Ga7P6As in R3, neutral Ga vacancy (site 1 of 3), 28-atom cell
functional: r2SCAN
remark: doubtful: the moment doesn't fit the electron count, so bands are partly filled on this k-mesh
total magnetic moment per cell: 2.778 Bohr magnetons
maximum spin magnetic moment on a single atom: 0.344 Bohr magnetons

8H-ZnS in P6$_3$mc, bismuth dopant on a sulfur site (BiS) (site 1 of 4), 1 of 32 replaced
functional: r2SCAN+rVV10
remark: doubtful: the moment doesn't fit the electron count, so bands are partly filled on this k-mesh
total magnetic moment per cell: 0.778 Bohr magnetons
maximum spin magnetic moment on a single atom: 0.193 Bohr magnetons

Al$_2$BP$_2$As in I$\bar{4}$m2, germanium dopant on a boron site (GeB), 1 of 5 replaced
functional: PBEsol
remark: doubtful
total magnetic moment per cell: 0.235 Bohr magnetons
maximum spin magnetic moment on a single atom: 0.028 Bohr magnetons

Cs$_2$MgPb in Cmcm, neutral cesium vacancy (VCs), supercell of 32 atoms
functional: PBEsol
total magnetic moment per cell: 0.996 Bohr magnetons
maximum spin magnetic moment on a single atom: 0.050 Bohr magnetons

stannite-type Cu$_2$CdGeTe$_4$, titanium dopant on a copper site (TiCu), 1 of 8 replaced
functional: PBEsol
remark: doubtful: the moment doesn't fit the electron count, so bands are partly filled on this k-mesh
total magnetic moment per cell: 0.630 Bohr magnetons
maximum spin magnetic moment on a single atom: 0.460 Bohr magnetons

Ba$_3$NiGe$_2$O$_8$ in P$\bar{3}$m1, gallium dopant on a germanium site (GaGe), 1 of 4 replaced
functional: BEEF-vdW
total magnetic moment per cell: 3.014 Bohr magnetons
maximum spin magnetic moment on a single atom: 1.618 Bohr magnetons

V$_2$Pt$_9$Au in P4/mmm, nickel dopant on a platinum site (Ni$_{Pt}$) (site 4 of 4), 1 of 18 replaced
functional: LDA
remark: doubtful
total magnetic moment per cell: 1.182 Bohr magnetons

scheelite-type ScVO$_4$ in I4$_1$/a, palladium dopant on a vanadium site (Pd$_{V}$), 1 of 4 replaced
functional: PBEsol+U
total magnetic moment per cell: 0.999 Bohr magnetons
maximum spin magnetic moment on a single atom: 0.266 Bohr magnetons

LiZrMn$_2$Se$_6$ in P$\bar{3}$m1, neutral selenium vacancy (VSe) (next to 3 Zr), supercell of 30 atoms
functional: HSE12s
remark: doubtful
total magnetic moment per cell: 23 Bohr magnetons

half-Heusler VRuSb, manganese dopant on a ruthenium site (Mn$_{Ru}$), 1 of 8 replaced
functional: SCAN
remark: doubtful
total magnetic moment per cell: 1 Bohr magnetons
maximum spin magnetic moment on a single atom: 2.343 Bohr magnetons

Ga$_2$Al$_5$P$_5$As$_2$ in Cm, neutral aluminum vacancy (VAl) (site 5 of 5), supercell of 28 atoms
functional: HSE06
remark: doubtful
total magnetic moment per cell: 0.250 Bohr magnetons
maximum spin magnetic moment on a single atom: 0.230 Bohr magnetons

MgGeP2 in I-42d, Ag substituting for Ge, 12.5% Ag
functional: LDA
remark: doubtful
total magnetic moment per cell: 0.001 Bohr magnetons
maximum spin magnetic moment on a single atom: 0.000 Bohr magnetons

wurtzite ZnSe in P63mc, Fe substituting for Zn, 12.5% Fe
functional: r2SCAN
total magnetic moment per cell: 4 Bohr magnetons
maximum spin magnetic moment on a single atom: 3.450 Bohr magnetons

stannite-type Cu$_2$CoSnSe$_4$, bismuth dopant on a tin site (BiSn), 1 of 4 replaced
functional: LDA
remark: doubtful: the moment doesn't fit the electron count, so bands are partly filled on this k-mesh
total magnetic moment per cell: 0.726 Bohr magnetons
maximum spin magnetic moment on a single atom: 1.426 Bohr magnetons

AgAuAl$_2$O$_4$ in P$\bar{6}$m2, cadmium dopant on an aluminum site (CdAl), 1 of 8 replaced
functional: PBEsol
remark: doubtful
total magnetic moment per cell: 0.289 Bohr magnetons
maximum spin magnetic moment on a single atom: 0.042 Bohr magnetons

CuF$_3$ in P6$_3$22, cadmium dopant on a copper site (CdCu), 1 of 6 replaced
functional: TM
remark: doubtful: a missing or small moment may come from starting with too little spin, or none
total magnetic moment per cell: 0.469 Bohr magnetons
maximum spin magnetic moment on a single atom: 0.115 Bohr magnetons